Computed values

Formula  Space group  Case  Functional  Remark  Result  lab value
Pb3SnSe2Te2  Pmmm, no. 47  -  r²SCAN  -  volume 31.8 Å³/atom  -
Zr2MoHfSi4  Pm, no. 6  -  SCAN  -  density of states within about 0.2 eV of the Fermi level 0.452 states/eV per atom  -
CsKRuF6  F-43m  -  CHGNet 0.3.0 (machine-learned potential)  -  lowest optical phonon at the zone centre (negative if imaginary) -37.27 cm⁻¹  -
ordered MgSe0.4Te0.6  R-3m, no. 166  -  PET-MAD-S 1.6 (machine-learned potential)  -  shear modulus (Hill average) 35.68 GPa; Young's modulus (Hill average) 87.46 GPa; elastic constant C11 99.07 GPa; elastic constant C12 28.87 GPa; elastic constant C13 29.66 GPa; elastic constant C33 103.7 GPa  -
Zn2SnSiO6  R3  -  MACE-MPA-0 (machine-learned potential)  without LO-TO splitting  top optical phonon 659 cm-1  -
SrC2-I  -  -  LDA  doubtful: it includes the strain energy of another functional's geometry  energy of formation 0.14 eV/atom  formation enthalpy = -84.5 kJ/mol (tetragonal, 298 K)
Zr2GeO3  P-6m2  -  PBEsol  -  density of states within about 0.2 eV of the Fermi level 0.515 states/eV per atom  -
ordered WS1.5Se0.5  -  ultrathin sheet  vdW-DF-cx  doubtful  electron affinity 3.60 eV  -
PbHfO3  Amm2, no. 38  -  AM05  doubtful: it includes the strain energy of another functional's geometry  energy of formation -2.48 eV/atom  -
AlBN2  P-6m2, no. 187  -  PBEsol+D3(BJ)  -  volume 11.6 Å³/atom  -
KScSn2O6  Amm2, no. 38  at 4 GPa  r²SCAN  -  lattice constant a 7.993 Å; lattice constant b 5.593 Å; lattice constant c 5.785 Å; density 5.361 g/cm³; mean distance to the nearest neighbour 2.082 Å; shortest distance from Sc to its first shell of neighbours 2.021 Å  -
Ga4Al3As6P  I-4m2, no. 119  -  r²SCAN  -  hole mass (harmonic mean over directions) 0.219 m_e  -